First-principles data

| Compound | Symmetry | Method | Remark | Mixing enthalpy with respect to C2/c LuTaO4 and C2/c LaTaO4 [meV/atom] |
|---|---|---|---|---|
| LaLuO8Ta2 | C2, no. 5 | DFT (LDA) | doubtful: it includes the strain energy of another functional's geometry | 19.99 |